Within r2SCAN + spin-orbit coupling, mobile holes (h⁺) in Li6N4W (P42/nmc, tetragonal) is found to have a highest power factor normalised by the relaxation time at 300 K of 13 ×10¹⁰ W/(m K² s), a highest power factor normalised by the relaxation time at 600 K of 31 ×10¹⁰ W/(m K² s) and a highest power factor normalised by the relaxation time at 900 K of 43 ×10¹⁰ W/(m K² s).
Within HSE06 + spin-orbit coupling, mobile holes (h⁺) in CuSbSrTe3 (P21/m, monoclinic) is found to have a highest power factor normalised by the relaxation time at 300 K of 12 ×10¹⁰ W/(m K² s), a highest power factor normalised by the relaxation time at 600 K of 17 ×10¹⁰ W/(m K² s) and a highest power factor normalised by the relaxation time at 900 K of 20 ×10¹⁰ W/(m K² s).
Within r2SCAN + spin-orbit coupling, holes in K3ReO2(CN)4 (P-1) (remark: The holes are so heavy that they may hop rather than move in bands, which the calculation assumes) is found to have a highest power factor normalised by the relaxation time at 300 K of 3.2 ×10¹⁰ W/(m K² s), a highest power factor normalised by the relaxation time at 600 K of 1.9 ×10¹⁰ W/(m K² s) and a highest power factor normalised by the relaxation time at 900 K of 1.3 ×10¹⁰ W/(m K² s).
Conduction-band electrons in Bi4Pd4Zr3 (I-42m, tetragonal) was studied in r2SCAN + spin-orbit coupling (remark: The undoped crystal's own electrons and holes change the coefficient by 10 μV/K or more up to 10¹⁸ per cm³ at 600 K and up to 10¹⁹ at 900 K, and the second set's often at heavier doping and lower temperature too. Those values hang on the gap, and on giving electrons and holes the same relaxation time. HSE06 gives these bands a gap of 0.54 eV), where its peak thermoelectric power factor per relaxation time at 300 K for a thermopower magnitude of 100 μV/K or more equals 2.5 ×10¹⁰ W/(m K² s).
Mobile holes (h⁺) in BaLi2Si (Pmmn, orthorhombic) was studied in HSE06 + spin-orbit coupling, where its highest power factor normalised by the relaxation time at 300 K equals 4.7 ×10¹⁰ W/(m K² s), its highest power factor normalised by the relaxation time at 600 K equals 10 ×10¹⁰ W/(m K² s) and its highest power factor normalised by the relaxation time at 900 K equals 14 ×10¹⁰ W/(m K² s).
Within r2SCAN + spin-orbit coupling, conduction-band electrons in BeTe4Zn3 (P-43m, cubic) is found to have a highest power factor normalised by the relaxation time at 300 K of 14 ×10¹⁰ W/(m K² s), a highest power factor normalised by the relaxation time at 600 K of 54 ×10¹⁰ W/(m K² s) and a highest power factor normalised by the relaxation time at 900 K of 110 ×10¹⁰ W/(m K² s).
Within r2SCAN + spin-orbit coupling, mobile holes (h⁺) in B-type O3Sc2 is found to have a highest power factor normalised by the relaxation time at 300 K of 9.3 ×10¹⁰ W/(m K² s), a highest power factor normalised by the relaxation time at 600 K of 25 ×10¹⁰ W/(m K² s) and a highest power factor normalised by the relaxation time at 900 K of 36 ×10¹⁰ W/(m K² s).
Conduction-band electrons in F2OSb4Sr8 (I4/mmm, tetragonal) was studied in r2SCAN + spin-orbit coupling, where its highest power factor normalised by the relaxation time at 300 K equals 4.6 ×10¹⁰ W/(m K² s), its highest power factor normalised by the relaxation time at 600 K equals 12 ×10¹⁰ W/(m K² s) and its highest power factor normalised by the relaxation time at 900 K equals 21 ×10¹⁰ W/(m K² s).
Within HSE06 + spin-orbit coupling, conduction-band electrons in Ag2S2SnTe2Zn (Fmm2, orthorhombic) is found to have a peak thermoelectric power factor per relaxation time at 300 K for a thermopower magnitude of 100 μV/K or more of 1.3 ×10¹⁰ W/(m K² s), a peak thermoelectric power factor per relaxation time at 600 K for a thermopower magnitude of 100 μV/K or more of 7.2 ×10¹⁰ W/(m K² s) and a peak thermoelectric power factor per relaxation time at 900 K for a thermopower magnitude of 100 μV/K or more of 21 ×10¹⁰ W/(m K² s).
Electrons in Ba2TbSbO6 (Fm-3m) was studied in r2SCAN + spin-orbit coupling, where its peak thermoelectric power factor per relaxation time at 300 K for a thermopower magnitude of 100 μV/K or more equals 2.6 ×10¹⁰ W/(m K² s) and its peak thermoelectric power factor per relaxation time at 600 K for a thermopower magnitude of 100 μV/K or more equals 24 ×10¹⁰ W/(m K² s).
Conduction-band electrons in In2Te3 (I41md, tetragonal) was studied in r2SCAN + spin-orbit coupling, where its highest power factor normalised by the relaxation time at 300 K equals 11 ×10¹⁰ W/(m K² s), its highest power factor normalised by the relaxation time at 600 K equals 26 ×10¹⁰ W/(m K² s) and its highest power factor normalised by the relaxation time at 900 K equals 35 ×10¹⁰ W/(m K² s).
Conduction-band electrons in GaGeS (R-3m, rhombohedral) was studied in r2SCAN + spin-orbit coupling (remark: The undoped crystal's own electrons and holes change the coefficient by 10 μV/K or more up to 10¹⁸ per cm³ at 600 K and up to 10¹⁹ at 900 K, and the second set's often at heavier doping and lower temperature too. Those values hang on the gap, and on giving electrons and holes the same relaxation time. r2SCAN usually makes a gap too narrow. HSE06 gives these bands a gap of 0.67 eV), where its highest power factor normalised by the relaxation time at 300 K equals 4.7 ×10¹⁰ W/(m K² s), its highest power factor normalised by the relaxation time at 600 K equals 20 ×10¹⁰ W/(m K² s) and its highest power factor normalised by the relaxation time at 900 K equals 41 ×10¹⁰ W/(m K² s).